Simulation summary

Within LAK on r²SCAN geometries, an O atom (bonded to 2 In and 1 Ga at 1.89 to 2.21 Å) in amorphous InGaZnO4 of low density (5.24 g/cm³) (defect-free, quenched sample 2) (remark: such values missed their lab check; a learned potential made the glass) is found to have a ¹⁷O NMR quadrupolar coupling parameter C_Q of 5.94 MHz.